Computed values

tetragonal La2ScAl2 in P4/mbm by r2SCAN meta-GGA → mean Bader charge (La) 1.10 e, mean Bader charge (Sc) 0.84 e, mean Bader charge (Al) -1.52 e
CeNi9Si2 in I41/amd by r2SCAN meta-GGA → mean Bader charge (Ce) 1.60 e, mean Bader charge (Ni) -0.27 e, mean Bader charge (Si) 0.43 e
Tl4AtCl3 in Cmmm by r2SCAN+rVV10 → mean Bader charge (Tl) 0.67 e, mean Bader charge (At) -0.48 e, mean Bader charge (Cl) -0.74 e
tetragonal Sc3MgHf2 in P4/mmm by r2SCAN meta-GGA → mean Bader charge (Sc) 1.08 e, mean Bader charge (Mg) -0.51 e, mean Bader charge (Hf) -1.37 e
orthorhombic La2IrPt in Amm2 by r2SCAN meta-GGA → mean Bader charge (La) 1.46 e, mean Bader charge (Ir) -1.50 e, mean Bader charge (Pt) -1.42 e
monoclinic Y4SiTeS2 in P2/m by r2SCAN meta-GGA → mean Bader charge (Y) 1.73 e, mean Bader charge (Si) -2.17 e, mean Bader charge (Te) -1.45 e, mean Bader charge (S) -1.64 e
Ti3MoPd in Cmcm by r2SCAN meta-GGA → mean Bader charge (Ti) 0.94 e, mean Bader charge (Mo) -1.13 e, mean Bader charge (Pd) -1.70 e
ZrNb14W in Cmmm by r2SCAN meta-GGA → mean Bader charge (Zr) 0.85 e, mean Bader charge (Nb) 0.02 e, mean Bader charge (W) -1.12 e